crystal; symmetry; system; functional; remark; result
anatase-type ZrO2; I41/amd; (110) surface, 4.2 Å film; PBEsol; -; ionization potential 5.29 eV
Hf3CN2; P21/m; -; r2SCAN; -; density of states within about 0.4 eV of the Fermi level 0.245 states/eV per atom
litharge (PbO); -; two-dimensional (2D) nanosheet, 3 monolayers; LDA; -; ionization potential 4.51 eV
ZnCd2Te3; P3m1, no. 156; (11-20) surface plane, 4.6 Å slab; LDA; doubtful: it includes the strain energy of another functional's geometry; surface energy 0.37 J/m²
In3NP2; Pm, no. 6; Ge_N center (site 2 of 2), 1 out of 4; LDA; doubtful: it includes the strain energy of another functional's geometry; substitution energy 1.00 eV
Ba3SrBiSb; Imm2; -; LAK; doubtful: it includes the strain energy of another functional's geometry; energy of mixing from Ba4BiSb and Sr4BiSb in the I4mm structure -12.98 meV/atom
4H-ZnS; -; (11-20) surface plane, 9.5 Å slab; r2SCAN; doubtful: it includes the strain energy of another functional's geometry; surface energy 0.53 J/m²
BiLi5; R32, no. 155; (10-10) surface plane, 4.5 Å slab; PBEsol; -; work function 2.31 eV
rock-salt InN; Fm-3m, no. 225; (001) surface plane, 9.4 Å slab; PBE+SOC; -; density of states within about 0.2 eV of the Fermi level 0.088 states/eV per atom
Hf5C2N3; I4/mmm, no. 139; -; PBE; doubtful: it includes the strain energy of another functional's geometry; formation energy -1.62 eV per atom
fluorite-type CoSi2; Fm-3m; (111) surface, 18.4 Å film; WC; -; density of states within about 0.2 eV of the Fermi level 0.477 states/eV per atom
rock-salt SrSe; Fm-3m, no. 225; (110) surface plane, 11.0 Å slab; LAK; -; ionization potential 4.27 eV
Al2CoIr; -; (110) slab, roughly 8 Å in thickness, outermost Al sites occupied by Ni; r2SCAN; -; net magnetic moment 0.63 μB per atom
SnAgTeSe; R3m, no. 160; -; MACE-MPA-0 (machine-learned potential); -; "shear modulus (Hill average) 16.42 GPa; Young's modulus (Hill average) 44.23 GPa; elastic constant C11 73.30 GPa; elastic constant C12 36.50 GPa; elastic constant C13 37.12 GPa; elastic constant C33 64.74 GPa"
Pb4HfZr3O12; I4mm; -; SevenNet-0 (machine-learned potential); doubtful: the cell and its end members may not have kept one structure; energy of mixing from PbHfO3 and PbZrO3 in the P4mm structure 0.718 meV/atom
BaSnPCl; R3m; sheet, 2 layers; LAK; doubtful; ionization potential 3.58 eV
FeB-type PtY; -; (010) surface plane, 4.5 Å slab; PBE; doubtful: it includes the strain energy of another functional's geometry; surface energy 1.27 J/m²
ZnCdSSe; P3m1, no. 156; Cd_Zn^0 center (next to 1 S and 3 Se), 32-site supercell, all Δμ = 0 relative to the elemental phases; SCAN; doubtful: it includes the strain energy of another functional's geometry; formation energy 0.15 eV
HfMoN2; P-6m2; -; PBE; -; "lattice constant a 3.005 Å; lattice constant c 5.561 Å"
Ti2W3SiC6; P-62m, no. 189; -; LDA; -; theoretical band gap 0.00 eV
Al3GaO6; R3, no. 146; Al_Ga^0 center, 40-site supercell, all Δμ = 0 relative to the elemental phases; SevenNet-l3i5 (machine-learned potential); -; formation energy -2.97 eV
SnGeO4; Cmmm, no. 65; (100) surface plane, 12.9 Å slab; HSE06@PBE; -; theoretical band gap 2.35 eV
Na2Be2O3; P21/c; (001) surface, 7.4 Å film; r2SCAN; -; "mean distance to the nearest neighbour 1.770 Å; distance between the film's outermost nuclei 6.594 Å; shortest distance between two atoms 1.521 Å"
KCoMnAs2; I-4m2; (100) surface, 3.8 Å film; PW91; -; theoretical band gap 0.00 eV